Simulation summary

Hg3Se2Br2 in C2/m / r²SCAN+rVV10 shifted to the HSE06 gap / theoretical absorption onset relative to the band gap: 0.48 eV / photon energy at which the direct absorption coefficient reaches 10 μm⁻¹: 3.41 eV / coefficient of direct absorption for 589 nm light: 0.00 per μm / limiting efficiency of a 0.5-micrometre-thick solar cell based on the direct absorption spectrum: 5.8 %
Na4CrRh3S8 in R-3m / r²SCAN shifted to the HSE06 gap / theoretical absorption onset relative to the band gap: 0.19 eV / photon energy at which the direct absorption coefficient reaches 10 μm⁻¹: 2.66 eV / coefficient of direct absorption for 589 nm light: 0.00 per μm / limiting efficiency of a 0.5-micrometre-thick solar cell based on the direct absorption spectrum: 14.7 %
Sr3AlN3 in P63/m / r²SCAN shifted to the HSE06 gap / theoretical absorption onset relative to the band gap: 0.40 eV / photon energy at which the direct absorption coefficient reaches 10 μm⁻¹: 2.64 eV / coefficient of direct absorption for 589 nm light: 5.6 per μm / limiting efficiency of a 0.5-micrometre-thick solar cell based on the direct absorption spectrum: 20.1 %
Na3Mn2US6 in C2/m / r²SCAN shifted to the HSE06 gap / theoretical absorption onset relative to the band gap: 0.09 eV / photon energy at which the direct absorption coefficient reaches 10 μm⁻¹: 2.39 eV / coefficient of direct absorption for 589 nm light: 0.00 per μm / limiting efficiency of a 0.5-micrometre-thick solar cell based on the direct absorption spectrum: 16.1 %
TlNi2S3 in R-3m / r²SCAN shifted to the HSE06 gap / theoretical absorption onset relative to the band gap: 0.10 eV / photon energy at which the direct absorption coefficient reaches 10 μm⁻¹: 1.64 eV / coefficient of direct absorption for 589 nm light: 41 per μm / limiting efficiency of a 0.5-micrometre-thick solar cell based on the direct absorption spectrum: 30.3 %
MnInO3 in P63cm / r²SCAN+U shifted to the HSE06 gap / theoretical absorption onset relative to the band gap: 0.03 eV / photon energy at which the direct absorption coefficient reaches 10 μm⁻¹: 3.93 eV / coefficient of direct absorption for 589 nm light: 0.00 per μm / limiting efficiency of a 0.5-micrometre-thick solar cell based on the direct absorption spectrum: 12.4 %
LiBiMgO4 in Imma / r²SCAN shifted to the HSE06 gap / theoretical absorption onset relative to the band gap: 0.12 eV / photon energy at which the direct absorption coefficient reaches 10 μm⁻¹: 3.64 eV / coefficient of direct absorption for 589 nm light: 0.00 per μm / limiting efficiency of a 0.5-micrometre-thick solar cell based on the direct absorption spectrum: 7.3 %
KNa3RuO5 in C2/m / r²SCAN shifted to the HSE06 gap / theoretical absorption onset relative to the band gap: 0.04 eV / photon energy at which the direct absorption coefficient reaches 10 μm⁻¹: 2.78 eV / coefficient of direct absorption for 589 nm light: 0.00 per μm / limiting efficiency of a 0.5-micrometre-thick solar cell based on the direct absorption spectrum: 8.5 %